Computed values

An In atom (neighbours O at 2.08, 2.09, 2.10, 2.12 and 2.22 Å; nearest metal Ga at 2.88 Å; 2.6 Å from the defect) at an O vacancy (charge +1; the missing O was bonded to 3 In and 1 Ga; nearest metals Ga at 1.8 Å, In at 2.3 Å, In at 2.6 Å, In at 2.7 Å and Ga at 3.6 Å) in In-Ga-O in the amorphous phase (In:Ga at. ratio 1:1) was studied in HSE06 on r2SCAN geometries (remark: a learned potential made the glass; this form is never the stable one in HSE06), where its net s spin on the atom (in its PAW sphere) equals 0.002 electrons, its net p spin on the atom (in its PAW sphere) equals 0.001 electrons and its net d spin on the atom (in its PAW sphere) equals 0.001 electrons.